polar orthorhombic (Pca21) Hf₀.₅Zr₀.₅O₂ with Zn on 3.12% of the cation sites and compensating vacancies on 1.56% of the O sites, (001)-oriented film at 0% epitaxial strain, biaxial, one Zr₁₆Hf₁₅ZnO₆₃ special quasirandom structure, uniform switching through the Pbcm phase, oxygen ions passing through the cation planes / DFT (LDA) (remark: the same calculation in r2SCAN+rVV10 missed its lab check; real films switch at far lower fields) / intrinsic coercive field from the path's steepest slope (forward): 16.3 MV/cm / intrinsic coercive field from the path's steepest slope (backward): 16.3 MV/cm
polar orthorhombic (Pca21) HfO₂ with Y on 6.25% of the cation sites and compensating vacancies on 1.56% of the O sites, (111)-oriented film at +2% epitaxial strain, biaxial, one Hf₃₀Y₂O₆₃ special quasirandom structure, uniform switching in which polar layers become spacers and vice versa / DFT-r2SCAN (remark: the same calculation in r2SCAN+rVV10 missed its lab check; another path to the same state is lower; real films switch at far lower fields) / intrinsic coercive field from the path's steepest slope (forward): 11.9 MV/cm / intrinsic coercive field from the path's steepest slope (backward): 10.5 MV/cm
wurtzite AlN with Mg on 8.33% of the cation sites and Si on 8.33% of the cation sites, (0001) film at -1% biaxial strain, one quasi-random Al40Mg4Si4N48 cell, uniform polarization reversal through the layered hexagonal structure / r2SCAN+rVV10 (remark: this method missed its lab check; real films switch at far lower fields) / intrinsic coercive field from the path's steepest slope (forward): 42.9 MV/cm / intrinsic coercive field from the path's steepest slope (backward): 42.7 MV/cm
Ti-substituted Pca2₁ ZrO₂, 12.5% of cation sites, (001)-oriented film at -2% epitaxial strain, biaxial, one Zr₂₈Ti₄O₆₄ special quasirandom structure, uniform switching through the Pbcm phase, oxygen ions passing through the cation planes / DFT-PBEsol (remark: the same calculation in r2SCAN+rVV10 missed its lab check; real films switch at far lower fields) / intrinsic coercive field from the path's steepest slope (forward): 11.6 MV/cm / intrinsic coercive field from the path's steepest slope (backward): 11.5 MV/cm